Within hybrid DFT (HSE06), V$_{\mathrm{Al}}^{0}$ (site 2 of 3) in MoRu$_4$Al$_3$ (P4/mmm) (32-atom supercell, referenced to the pure elements) (remark: doubtful: it includes the strain energy of another functional's geometry) is found to have a defect formation enthalpy ΔH$_f$ of 5.46 eV.
Within hybrid DFT (HSE06), V$_{\mathrm{Al}}^{0}$ in Sr$_2$HfAlO$_6$ (Fm-3m) (40-atom supercell, referenced to the pure elements) (remark: doubtful: it includes the strain energy of another functional's geometry) is found to have a defect formation enthalpy ΔH$_f$ of 16.12 eV.
Within DFT (PBEsol), V$_{\mathrm{Ni}}^{0}$ in ZrTi$_2$NiSi$_4$ (Pm) (32-atom supercell, referenced to the pure elements) is found to have a defect formation enthalpy ΔH$_f$ of 1.35 eV.
Within DFT (r2SCAN), V$_{\mathrm{Au}}^{0}$ in SbAuF$_6$ (P-1) (32-atom supercell, referenced to the pure elements) (remark: doubtful: it includes the strain energy of another functional's geometry) is found to have a defect formation enthalpy ΔH$_f$ of -0.41 eV.
V$_{\mathrm{Pt}}^{0}$ in MgZr$_2$Pt$_2$ (P4/mbm) (30-atom supercell, referenced to the pure elements) was studied in hybrid DFT (HSE06) (remark: doubtful: it includes the strain energy of another functional's geometry), where its defect formation enthalpy ΔH$_f$ equals 3.09 eV.
Within DFT (r2SCAN), V$_{\mathrm{Ni}}^{0}$ (4-fold site) in Sr$_2$PdNi$_3$As$_4$ (P-4m2) (30-atom supercell, referenced to the pure elements) is found to have a defect formation enthalpy ΔH$_f$ of 0.15 eV.
Within DFT (PBEsol), O$_{\mathrm{i}}^{0}$ in ordered MoS$_{0.75}$Se$_{0.5}$Te$_{0.75}$ (Pm) (24-atom supercell, referenced to the pure elements) (remark: doubtful: it includes the strain energy of another functional's geometry) is found to have a defect formation enthalpy ΔH$_f$ of 0.50 eV.
W$_{\mathrm{V}}^{0}$ in V$_6$WO$_{12}$ (R-3) (38-atom supercell, referenced to the pure elements) was studied in DFT (r2SCAN), where its defect formation enthalpy ΔH$_f$ equals 2.79 eV.
Within DFT (PBEsol), a neutral Mn interstitial in Cs2LiMnH6 (P-3) (30-atom cell, from the pure elements) is found to have a defect formation enthalpy ΔH$_f$ of 1.92 eV.
Within OFR2, a neutral Se vacancy (next to 1 Mo and 2 V) in Mo3VS6Se2 (Pm) (24-atom cell, from the pure elements) (remark: doubtful: it includes the strain energy of another functional's geometry) is found to have a defect formation enthalpy ΔH$_f$ of 2.10 eV.
Within DFT (PBEsol), Pt$_{\mathrm{Bi}}^{0}$ in PtBiSb (P2$_1$3) (24-atom supercell, referenced to the pure elements) is found to have a defect formation enthalpy ΔH$_f$ of 1.57 eV.
Within DFT (PBEsol), Au$_{\mathrm{Ga}}^{0}$ (5-fold site) in Ba$_2$AuGa$_3$Ge$_4$ (P-4m2) (40-atom supercell, referenced to the pure elements) is found to have a defect formation enthalpy ΔH$_f$ of -0.57 eV.
Within DFT-LDA, Ge$_{\mathrm{i}}^{0}$ in Ge$_3$Si$_4$ (R-3m) (supercell of 42 atoms, under silicon-rich conditions) (remark: doubtful: it includes the strain energy of another functional's geometry) is found to have a defect formation enthalpy ΔH$_f$ of 2.97 eV.
N$_{\mathrm{i}}^{0}$ in chromium dinitride (P-6m2) (supercell of 36 atoms, under nitrogen-rich conditions) was studied in TM (remark: doubtful: it includes the strain energy of another functional's geometry), where its defect formation enthalpy ΔH$_f$ equals 7.66 eV.
V$_{\mathrm{S}}^{0}$ (next to 1 Ti and 2 Zr) in a sheet of ordered Zr$_{0.75}$Ti$_{0.25}$S$_2$ (36-atom supercell, referenced to the pure elements) was studied in r²SCAN+D3(BJ)-ATM (remark: doubtful: it includes the strain energy of another functional's geometry), where its defect formation enthalpy ΔH$_f$ equals 2.51 eV.
Within DFT (PBEsol), a neutral Sn vacancy in La2Ga2Sn (P4/mbm) (30-atom cell, from the pure elements) is found to have a defect formation enthalpy ΔH$_f$ of 2.65 eV.